Calculated properties

At the HSE06 ΔSCF level, a Ga atom (bonded to 3 N at 1.86 Å; 2.4 Å from the defect's centre; 3.2 Å into the GaN from the interface at the Ga face (0001) of GaN) at an N vacancy (charge +3; 3.9 Å into the GaN from the interface at the Ga face (0001) of GaN) in a stack of SiO2 on the polar faces of GaN (remark: atoms' shifts narrowly missed their lab check; one small model of the interface; an unsure alignment) shows a Ga 2p binding energy shift with respect to the same atom without the defect of 2.06 eV. According to r²SCAN, S on C's site next to a vacancy of C in 4H-SiC (space group P63mc) (4H polytype, charge 0, C1 symmetry, atom: the defect's S, with 4 Si as neighbours) (remark: the structure may be metastable in r2SCAN) has an on-site force constant along the stiffest axis (all other atoms fixed) of 20.8 eV/Å², an on-site force constant along the intermediate principal axis (all other atoms fixed) of 19.5 eV/Å² and an on-site IFC (softest axis, other atoms fixed) of 11.9 eV/Å². According to RPBE at r2SCAN's lattice, an interstitial H atom (H_i) in theta-alumina (charge -1, Cs symmetry, local vibrational mode: the highest of 3, an asymmetric Al-H-Al stretch) has a harmonic vibrational frequency of 2036 cm⁻¹. At the HSE06 ΔSCF on r2SCAN+rVV10 geometries level, an N atom (in C6H18N3Ta; bonded to 2 C and Ta; one of 3 alike) of the adsorbed product of the step O-Ta(NMe2)4* + H → O-Ta(NMe2)3* + HNMe2 (earlier: Ta(NMe2)5 binds at O-H and loses NMe2 as HNMe2) on OH-terminated α-cristobalite SiO2(101) bearing 4.9 single Si–OH groups per square nanometer (coverage 0.61 × 10¹⁴ cm⁻²) (remark: its lab check passed, but had no case like this; the product may have lower forms) shows a BE(N 1s) relative to E_vac of the surface prior to adsorption (single-line experimental calibration) of 403.79 eV. At the HSE06 ΔSCF on r2SCAN+rVV10 geometries level, a surface O atom (bonded to H and Hf, and to Hf of the adsorbate; 0.1 Å above the adsorbate-free surface's top heavy atom) beside the adsorbed product of the step O-HfBr3* + H2O → O-HfBr2(OH)* + HBr (earlier: HfBr4 binds at O-H and loses Br as HBr) on HfO2(-111) (monoclinic, hydroxylated, 2.3 terminal OH nm⁻² + 2.3 bridging OH nm⁻²) (coverage 0.76 × 10¹⁴ cm⁻²) (remark: its lab check passed, but had no case like this; the product may have lower forms) shows an O 1s binding energy shift relative to the substrate peak of 1.94 eV. At the binary-encounter-Bethe (BEB) theory on G0W0 levels//ωB97X-D3(BJ) level, gaseous SiF(NCO) (name: fluoro(isocyanato)silicon) (remark: not checked against measurements) shows a ⟨σ_ion v⟩ for Maxwellian electrons at kT_e = 2 eV of 1.3e-16 m³/s, a ⟨σ_ion v⟩ for Maxwellian electrons at kT_e = 3 eV of 1.2e-15 m³/s, a ⟨σ_ion v⟩ for Maxwellian electrons at kT_e = 5 eV of 8.7e-15 m³/s and a ⟨σ_ion v⟩ for Maxwellian electrons at kT_e = 10 eV of 5e-14 m³/s. At the HSE06 ΔSCF on r2SCAN+rVV10 geometries level, an I atom (in I2Si; bonded to Si, and to Ge of the surface; one of 2 alike) of reacted SiI4 (split into I2Si (on Ge) and 2 × I (on Ge)) on clean (100) surface of germanium with p(2×2) ordering of buckled dimers (coverage 0.78 × 10¹⁴ cm⁻²) (remark: not checked against measurements; other products may be lower) shows an I 3d5/2 core-electron binding energy shift (ΔCEBE) relative to I bound to Si in an isolated SiI4 molecule of -2.00 eV. At the r2SCAN+rVV10 level, the band of the antisymmetric C-H stretch of CH3 bonded to two Rh (one mode per cell) at the reacting site after the step OMe* → O* + CH3* (earlier: OMe is adsorbed alone) on bare Rh(111) (1.0 nm² cell) (remark: the product may have lower forms) shows an avg. bond length (stretching bonds) of 1.095 angstrom and an interatomic force constant along the bond axis, from the Cartesian Hessian of 29.9 eV/Å².